clean W(110) surface, reaction [C4H9S]* + Ta(NtBu)(NMe2)3 → NMe2* + [C4H9S]Ta(NtBu)(NMe2)2 (Ta(NtBu)(NMe2)3 = (tert-butylimido)tris(dimethylamido)tantalum) at a full inhibitor layer of butanethiol (bound by BuSH → C4H9S* + ½ H2; 6.1 per nm²), 1.48 nm² cell
functional: rev-vdW-DF2//r2SCAN+rVV10
remark: not checked against measurements; an inhibitor lifts off the surface, over an unknown barrier; from a constrained structure, not a true saddle
energy of the transition state with respect to the separated reactants: 9.15 eV
activation energy from the adsorbed state: 9.67 eV

amorphous HfO2 with 6.7 × 10¹⁴ F atoms/cm², reaction Ru(tmm)(CO)3 → Ru(tmm)(CO)2* + CO (Ru(tmm)(CO)3 = tricarbonyl(trimethylenemethane)ruthenium) at a full inhibitor layer of aniline (bound by aniline → aniline*; 3.3 per nm²), less one molecule per cell,, 1.19 nm² cell
functional: HSE06-D3(BJ)//r2SCAN+rVV10
remark: not checked against measurements; one patch of a glass that a learned potential made; the slab has a lower form
energy of the transition state with respect to the separated reactants: 1.16 eV
activation energy from the adsorbed state: 1.95 eV
ΔETS, inhibited minus uninhibited surface, each at its best site: 0.38 eV
reaction energy to the adsorbed products, relative to the separated reactants: 0.77 eV
net reaction energy with reactants and products at infinite separation: 1.11 eV

clean (100) surface of TiN, reaction [C6H6N]* + W(CO)6 → [C6H6N]W(CO)5* + CO at a full inhibitor layer of aniline (bound by aniline → C6H6N* + ½ H2; 4.5 per nm²), 1.78 nm² cell
functional: r2SCAN+rVV10
remark: not checked against measurements; from a constrained structure, not a true saddle
energy of the transition state with respect to the separated reactants: 5.08 eV